First-principles data

According to r2SCAN+rVV10, the etch step (*O)2SiF2 + COF2(g) → (*O)SiF3 + *OCOF (COF2 breaking the Si-O back bond; once the site has reacted with 1 HF) on amorphous SiO2 with 4.1 OH per nm² (at the Si that starts bonded to F at 1.57, F at 1.58, O at 1.59 and O at 1.61 Å, whose 1.61 Å bond breaks, 1.45 nm² cell) (remark: one patch of a glass that a learned potential made; one site of one small amorphous model; the surface is metastable, as it has a lower form) has a change in the cell's outward dipole (with the products adsorbed, from the surface before the step) of -0.44 e Å. At the r2SCAN+rVV10 level, the reaction SiCl4(g) + H* → SiCl3* + HCl(g) (exchange with a surface group; the two bonds swap partners) at a surface Si atom on H-covered Si(111) (1.15 nm² cell) shows a change in the cell's outward dipole (at the transition state, from the surface before the step) of -0.31 e Å, a Hirshfeld charge of the reacting H atom (at the transition state) of -0.04 e, a Hirshfeld charge of the reacting Cl atom (at the transition state) of -0.17 e and a change in the cell's outward dipole (after the step, with any gaseous product gone, from the surface before the step) of -0.20 e Å.